Compound; Symmetry; Method; Volume-normalized absorption cross section of a small nanosphere in water (400–700 nm) [μm²/μm³]; Volume-normalized absorption cross section of a small nanosphere in water (700–1350 nm) [μm²/μm³]
La₄MgCo; F4̄3m; DFT (r2SCAN); 16; 3.6